| formula | space group | system | functional | remark | result |
|---|---|---|---|---|---|
| the reaction H2O* → OH* + H* on Ru(10-15) precovered with 1.2 dmbd per nm² | - | 1.69 nm² cell, dmbd: 2,3-dimethylbutadiene | r2SCAN+rVV10//rev-vdW-DF2 | the same calculation in rev-vdW-DF2 missed its lab check on clean surfaces' barriers; any barrier to entering the layer is left out | transition-state level on the energy profile, with the gas-phase reactant as zero -0.46 eV |
| ordered Mg0.75Cd0.25Te | P-43m, #215 | vanadium-for-Cd substitution, chemically ordered alloy, growth conditions giving the lowest formation energy, Δμ(V) = -0.25 eV, Δμ(Cd) = 0 eV with respect to elemental V and Cd | r2SCAN+rVV10 with HSE06 band edges | not checked against measurements | defect formation energy ΔH_D,q (q = +2, E_F = E_V) 0.34 eV; defect formation energy ΔH_D,q (q = +1, E_F = E_V) -0.01 eV; defect formation energy ΔH_D,q (q = 0, E_F = E_V) 1.19 eV; defect formation energy ΔH_D,q (q = -1, E_F = E_V) 4.03 eV; defect formation energy at mid-gap 1.19 eV |
| COOH(ads) on I-precovered Mo(110) with an I areal density of 5.3 × 10^14 cm⁻² | - | slab area 1.12 × 10⁻¹⁴ cm² per cell | rev-vdW-DF2 | this method missed its lab check on clean surfaces | formation energy E_f with respect to gaseous H2O, CH4 and H2 1.18 eV; adsorption energy difference from the bare surface (positive if weaker) 0.62 eV |
| [Co(C2H4NO2)2(H2O)2]+ in aqueous media | - | octahedral, singlet, ligand bound by 2 amine N and 2 carboxyl O; ligand, in any protonation state: glycinate | ωB97M-V/SMD//B3LYP-D4 with no outer waters | - | ligand carboxyl O–Co Wiberg bond order 0.44; ligand amine N–Co Wiberg bond order 0.40; Co–OH2 Wiberg bond index 0.27 |
| fifth transition state in the aqueous oxidation of the Si-Si bond of SiF3-SiF3 (a cluster model of silicon) by peracetic acid | - | 3 further explicit waters, etchant at 1 mol/L, multistep oxidation; at this point: 2 Si-O bonds form, Si-Si breaks and O-O breaks | B3LYP-D4/C-PCM | - | Si–Si distance to the leaving group 2.451 Å; abs(ν_imag) 344 cm⁻¹; d(Si–O) of the forming bond 2.424 Å; ∠(forming bond, bond to LG) 41 ° |
| amorphous InGaZnO4 generated with a cooling rate of 3 K/ps | - | O atom (bonded to 1 In and 2 Ga; to 2 In and 1 Ga without the defect; 2.87 Å from the defect) at an O vacancy holding two H (charge +2; as one H on metal and a hydroxyl; the missing O was bonded to 2 In and 2 Zn; nearest metals In at 2.1 Å, In at 2.1 Å, Zn at 2.2 Å, Zn at 2.5 Å and Ga at 3.4 Å) | r²SCAN | such values missed their lab check; a learned potential made the glass | ¹⁷O quadrupolar coupling constant C_Q 4.68 MHz; electric field gradient asymmetry parameter 0.73 |
| a free-standing (001) film of 6 cation layers cut from monoclinic (P21/c) HfO2 | - | 2×1 cell, bare, doped with 1 Ce for Hf per 53 Å² cell, dopants in the second cation layer | one-shot HSE06 on r2SCAN+rVV10 orbitals and geometries | not checked against measurements | energy of solution per Ce ion, fluorite CeO2 taken up, monoclinic HfO2 given off 0.620 eV per Ce |
| β-Si3N4(0001) with 6.0 NH2 and 6.0 NH per nm² | - | band of the N-H stretch of hydrogen-bonded NH2 bonded to Hf and Si (the higher in wavenumber of 2 such; one mode per cell) at the reacting site before the step N-HfCl2(NH2)* + NH3 → N-HfCl(NH2)2* + HCl (earlier: HfCl4 binds at N-H and loses Cl as HCl, then NH3 replaces the grafted group's Cl with NH2, releasing HCl), 1.5 nm² cell | r2SCAN+rVV10 | such values missed their lab check in r2SCAN+rVV10; rough for a hydrogen-bonded group | 0→1 transition wavenumber (Morse oscillator estimate) 3194 cm⁻¹ |
| amorphous In-Ga-Zn-O (In:Ga:Zn = 2:1:2) | - | O atom (neighbours Zn at 1.95 Å (which has 4 O), Ga at 2.15 Å (5 O), In at 2.18 Å (6 O), In at 2.24 Å (6 O); 3.5 Å from the defect) at an O vacancy (charge 0; the missing O was bonded to 2 Ga and 1 Zn; nearest metals Ga at 1.3 Å, Zn at 1.9 Å, Ga at 2.7 Å, Zn at 2.8 Å and In at 3.4 Å), broadened by 1 eV, energy scale aligned to the experimental peak of ZnO | r2SCAN with a full core hole | such values missed their lab check; a learned potential made the glass; includes a lasting rearrangement of the glass | O K-edge absorption onset at a cross section of 0.25 Mb 531.77 eV; O K-edge XAS centroid (528–548 eV) 538.19 eV; 1st peak energy in O K-XANES (of 3 peaks) 533.6 eV; E_peak (O K-edge XAS, 2nd of 3 peaks) 538.0 eV; O K-edge photoabsorption peak location (no. 3 of 3) 540.9 eV |
| amorphous In-Ga-Zn-O (In:Ga:Zn = 1:1:2) | - | O atom (bonded to 2 Ga and 2 Zn; to 1 Ga and 2 Zn without the defect; 3.82 Å from the defect) at an O vacancy (charge +2; the missing O was bonded to 1 Ga and 2 Zn; nearest metals Zn at 2.4 Å, Zn at 2.5 Å, Ga at 3.0 Å, Zn at 3.1 Å and Ga at 3.3 Å) | LAK on r2SCAN geometries | such values missed their lab check; a learned potential made the glass | ¹⁷O quadrupolar coupling constant C_Q 2.07 MHz |
| amorphous indium-zinc oxide (5:1 In:Zn) | - | O atom (bonded to 4 In at 2.11 to 2.46 Å), sample 4, generated by quenching, no defect introduced | LAK on r2SCAN geometries | such values missed their lab check; a learned potential made the glass | ¹⁷O quadrupolar coupling constant C_Q 3.28 MHz |
| noncrystalline SiO2 surface with 4.1 OH per 100 Å² | - | etch step (*O)2SiF2 + Cl2(g) → (*O)SiClF2 + *OCl (Cl2 breaking the Si-O back bond; once the site has reacted with 1 HF), fourfold-coordinated Si, initially 1.57/1.58 Å from its F neighbors and 1.60/1.61 Å from its O neighbors, 1.60 Å bond dissociates, 1.45 nm² simulation cell | RPBE//r2SCAN+rVV10 | not checked against measurements; one patch of a glass that a learned potential made; one site of one small amorphous model; the surface is metastable, as it has a lower form | E_ads = E(surface + reactant) − E(surface) − E(reactant) 0.11 eV; reaction energy ΔE_r (product relative to isolated reactants) 1.38 eV; relative energy of the product at the best site found (separated reactants as zero) 1.28 eV |
| isolated Ge adatom on Zn(0001) | - | - | r2SCAN+rVV10 | not checked against measurements | ΔE_ads from the free atom (negative = exothermic) -2.920 eV |
| the aqueous cleavage of the Si-Ge bond of Si(OH)3-Ge(SiH3)3 (a cluster model of SiGe) by F⁻ | - | 3 further explicit waters, etchant at 1 mol/L, associative path | r2SCAN-D4/SMD//B3LYP-D4 | this method missed its lab check; the change with temperature is unreliable; ωB97M-V's barriers for Ge and SiGe are far above those from measured etch rates | log10 k (Eyring, per bond, k in s⁻¹, 80 °C, 1 M etchant) 5.7 |
| SiMe3(NHSiMe3) adsorbed on Si0.5Ge0.5(100)-(2×1), with one Cl on each dimer atom | - | molecular adsorption, coverage 0.82 nm⁻² | rev-vdW-DF2//r2SCAN+rVV10 | not checked against measurements; one random arrangement of the alloy | adsorption energy (negative if bound) -0.46 eV |
| clean Ir(111) surface | - | band of the C-H stretch of CH bonded to two C and Pt (2 modes per cell) at the reacting site after the step Pt(MeCp)Me3 → Pt(MeCp)Me2* + Me*, computational cell 1.0 nm² in area | GGA-PBEsol | other bonds also changed, which the equation doesn't show; the product may have lower forms | average length of the bonds undergoing the stretching vibration 1.094 Å |
| 4H-SiC(000-1), with one H on each top C atom | - | etch step (*Si)3CH + Cl(g) → (*Si)3C• + HCl(g) (Cl• taking H), 0.98 nm² cell | r2SCAN+rVV10 | not checked against measurements; on the hexagonally stacked one of this polytype's two terraces; the gas has taken charge in one state, which semilocal DFT tends to put too low; without the halogen atom's spin-orbit coupling | E_ads of the reactant prior to reaction (more negative = stronger binding) -1.16 eV |
| unsupported (001) nanosheet comprising 6 cationic layers of orthorhombic Pca21-Hf0.5Zr0.5O2 | - | polar axis c, Hf and Zr in alternate planes, 1×2 cell, with 2 × (OH⁻ added on the positive face and H⁺ added on the negative face), doped with 1 La for Hf and 1 F for O per 53 Å² cell, dopants in the outermost cation layer at the polarization's positive face | one-shot HSE06 on r2SCAN+rVV10 orbitals and geometries | not checked against measurements; sensitive to the arrangement of H; the k-mesh can miss a band edge | ionization potential (IP) on the positive-polarization side 7.57 eV; VBM depth below the vacuum level of the negative polar face 6.49 eV; electron affinity E_vac − E_C on the side with positive bound polarization charge 2.39 eV; P− surface electron affinity 1.31 eV; calculated energy band gap (counting any surface states) 5.18 eV |
| SiH3Cl* dissociation to SiH3* + Cl* on the Co/Si termination of CoSi(100), Cp-precovered at 1.9 nm⁻² | - | slab area 1.56 × 10⁻¹⁴ cm² per cell | RPBE//rev-vdW-DF2 | not checked against measurements; it may split as it lands | reaction energy relative to isolated adsorbed species, without coadsorbate interactions -0.05 eV |
| oxygen interstitial close to the amorphous HfO2/amorphous In3GaZn2O8 interface | - | 1.0 Å inside amorphous HfO2 from interface 1, 2×Hf + 1×O + 1×Zn bonding in charge state +2, 1×Hf + 1×In + 1×Zn in charge state -2 | TASK | one site in one model; the same calculation in HSE06 missed its lab check | effective electron correlation energy, U_eff, of the defect in charge state 0 0.44 eV; effective electron correlation energy, U_eff, of the defect in charge state -1 -0.33 eV |
| sinoite (disilicon dinitride oxide) | - | F-for-O substitution, spin magnetic moments of 1 and 0 μB in charge states 0 and -1, respectively, metastable in charge state -1 | DD-r2SCAN | one charge is never the lowest (negative U); such values missed their lab check | emission linewidth at 0 K for electron capture by the 0 charge state 0.66 eV; emission FWHM at 0 K for hole capture in charge state -1 0.66 eV |
| GaN (gallium mononitride) | - | Tc-for-Ga substitution, charge +1, spin 1/2, about Cs symmetry, nucleus: Tc with 4 N at 1.92 to 2.01 Å, part of the defect and with the most spin | HSE06 | not checked against measurements | quadrupole coupling constant C_Q of ⁹⁹Tc -46.3 MHz; asymmetry parameter η 0.06 |
| bare amorphous Al2O3 | - | one impact of a neutral 50 eV Ar atom, incident along the normal, on a line that passes 0.83 Å from O 1.5 Å below the top and 1.21 Å from Al 1.9 Å below the top, slab at 0 K, at the moment of the greatest force on the projectile | RPBE on r2SCAN geometries | not checked against measurements; one trajectory, not a mean; a learned potential made the glass | potential energy with respect to the substrate at rest and the projectile at infinite separation 15.97 eV |
| CoAl (cobalt monoaluminide) | Pm-3m, #221 | interstitial Br, Br absorbed from Br2 gas into its preferred site, coordinated to 4 Co and 2 Al | RPBE on rescaled r2SCAN geometries | not checked against measurements; run without spin, though r2SCAN would give the crystal moments; the small cell strains the interstitial, raising its energy | E_sol (no ZPE) 9.47 eV; ZPE-corrected solution energy (ZPE from r2SCAN) 9.51 eV |
| InSb (space group F-43m) doped with 9.0×10²⁰ cm⁻³ Ge occupying 6.25% of the In sublattice | - | neutral dopants in a periodic supercell, lattice constants fixed at the undoped r2SCAN+rVV10 values, without SOC | r²SCAN | not checked against measurements; the doped cell's gap is inverted | host-core-aligned shift of the valence band maximum (VBM) with doping -0.060 eV; fraction of spectral weight preserved at the valence band edge 98 %; VBM weight on Ge 0.7 %; CBM shift upon doping, with host-core alignment -0.323 eV; band-unfolding weight of the CBM state 86 %; Ge share of the CB edge 5.8 % |
| ordered AlSb0.125As0.875 | F-43m, #216 | Sn-for-As substitution, ordered alloy, 24g site, 4 Al neighbours at a mean 2.47 Å | HSE06 | not checked against measurements | ZPL (e⁻ capture at q = 0) 0.91 eV; Franck–Condon relaxation energy on electron trapping by the 0 charge state 0.29 eV; average phonon energy for electron capture in charge state 0 36 meV; S (Huang–Rhys, lower bound) for e⁻ capture at q = 0 8.1; configuration-coordinate crossing-point barrier for electron capture by the 0 charge state 0.33 eV; luminescence band maximum for radiative capture of an electron by the defect with charge 0 0.62 eV |
| gas-phase dissociation Mg(OEt)2 → Mg(OEt) + OEt | - | - | CCSD(T)//ωB97X-D3(BJ) | not checked against measurements; a structure keeps a stray imaginary mode | bond dissociation energy (BDE) at 0 K 4.15 eV |
| surface reaction SiCl4(a) → SiCl3(a) + Cl(a) on the Si termination of NbSi2(10-12) in the presence of 13.7 preadsorbed Si atoms per nm² | - | slab area 1.53 × 10⁻¹⁴ cm² per cell | optB88-vdW//rev-vdW-DF2 | the same calculation in rev-vdW-DF2 missed its lab check on clean surfaces' barriers; the layer has a lower arrangement that the search missed; it binds differently on the clean surface | transition-state destabilisation relative to the clean surface, both energies referenced to the gas (positive = less stable) -0.22 eV |
| oxygen interstitial close to the amorphous Al2O3/amorphous InGaZnO4 interface | - | 1.5 Å from interface 2 inside amorphous InGaZnO4, coordinated by 1 Al + 1 O in the 0 charge state and by 1 Al + 2 In in the -2 state | HISS | one site in one model; a metastable level in HSE06; not converged with the cell's size; the same calculation in HSE06 missed its lab check | thermodynamic transition level ε(0/-1) relative to the valence band maximum of amorphous InGaZnO4 2.19 eV |
| Si–Ge bond cleavage in Si(GeH3)(OH)2-GeH3 (a cluster model of SiGe) by OH⁻ in aqueous solution | - | 4 extra explicit H2O, [etchant] = 1 M, associative pathway | ωB97M-V/SMD//B3LYP-D4 | this method missed its lab check | electronic energy of the post-reaction complex with respect to the separated reactants -170.5 kJ/mol |
| product adduct of the vapor-phase abstraction step In(CH3)3 + O → In(CH2)(CH3)2 + OH | - | spin triplet | PBE0-D3(BJ)//ωB97X-D3(BJ) | not checked against measurements | H − H(separated reactants) at 298 K -146.9 kJ/mol |
| TiSi2 (titanium disilicide) | Fddd, #70 | randomly placed Hf atoms on Ti sites, concentration 74% on the titanium sublattice, 24.8 per 100 sites overall | r2SCAN on PBEsol geometries | - | electronic density of states at the Fermi energy, N(E_F) 0.31 states/(eV atom) |